First-principles data

CaRhO3 [Cmcm], neutral O vacancy
functional: r2SCAN with the RPA's correction
energy of a vacancy of O with the RPA's correction: 3.10 eV

Ca3LaMn2O8 [Amm2], neutral O vacancy
functional: r2SCAN with the RPA's correction
energy of a vacancy of O with the RPA's correction: 3.94 eV

Sr2MgTeO6 [C2/m], point defect V_O (q = 0)
functional: r2SCAN with the RPA's correction
energy of a vacancy of O with the RPA's correction: 3.86 eV

tetragonal zircon BiVO4 [I4_1/amd], point defect Vac_O (q = 0)
functional: r2SCAN with the RPA's correction
energy of a vacancy of O with the RPA's correction: 4.77 eV

Ruddlesden-Popper Sr2TiO4 [I4/mmm], point defect V_O (q = 0)
functional: r2SCAN with the RPA's correction
energy of a vacancy of O with the RPA's correction: 5.58 eV

monoclinic InGaO3, point defect V_O (q = 0)
functional: r2SCAN+rVV10 with the RPA's correction
energy of a vacancy of O with the RPA's correction: 4.48 eV

MgGe(BO3)2 [R-3], point defect V_O (q = 0)
functional: r2SCAN with the RPA's correction
energy of a vacancy of O with the RPA's correction: 6.12 eV

HfSnO4 [Cmmm], point defect V_O (q = 0)
functional: r2SCAN with the RPA's correction
energy of a vacancy of O with the RPA's correction: 5.24 eV

HfGeO4 [I41/a], neutral O vacancy
functional: r2SCAN with the RPA's correction
energy of a vacancy of O with the RPA's correction: 4.61 eV

NbO [Pm-3m], neutral O vacancy
functional: r2SCAN with the RPA's correction
energy of a vacancy of O with the RPA's correction: 5.97 eV

NdCu2Mn5O12 [Immm], point defect V_O (q = 0)
functional: r2SCAN with the RPA's correction
energy of a vacancy of O with the RPA's correction: 2.76 eV

GaSiO3 [P-31m], neutral O vacancy
functional: r2SCAN with the RPA's correction
energy of a vacancy of O with the RPA's correction: 6.18 eV

cubic double perovskite Ba2YMoO6, point defect V_O (q = 0)
functional: r2SCAN with the RPA's correction
energy of a vacancy of O with the RPA's correction: 5.79 eV

Cs2Zr(BO3)2 [R-3m], neutral O vacancy
functional: r2SCAN with the RPA's correction
energy of a vacancy of O with the RPA's correction: 6.82 eV